First-principles data

crystal	symmetry	system	functional	remark	result
In<sub>3</sub>Mg<sub>13</sub>	#187	-	r²SCAN	-	shear modulus 17 GPa; Young's modulus 46 GPa
Hf<sub>5</sub>Ge<sub>4</sub>	#62	-	OFR2	-	volume 18.3 Å³/atom
ZnLuKTe<sub>3</sub>	#63	-	r2SCAN+rVV10	-	energy of the cheapest swap of two unlike atoms 1.83 eV
Co<sub>4</sub>Zr<sub>4</sub>Ge<sub>7</sub>	#139	-	r²SCAN	-	shear modulus 100 GPa; Young's modulus 245 GPa
Pd<sub>3</sub>CaO<sub>4</sub>	#223	-	r²SCAN	-	bulk modulus 184 GPa
Ir<sub>11</sub>Hf<sub>20</sub>	#38	non-spin-polarized	r²SCAN	-	volume 19.3 Å³/atom
WTi<sub>15</sub>S<sub>32</sub>	#166	-	r2SCANh	-	density 3.39 g/cm³
Al<sub>2</sub>BeSiN<sub>4</sub> (111)	#121	-	r²SCAN	may be polar	surface energy 3.26 J/m2